Calculated properties

| Formula | Symmetry | Theory | Formation energy [eV/atom] |
|---|---|---|---|
| cubic silver antimonate (AgSbO₃) | Fd3̄m, #227 | HSE06 | -1.02 |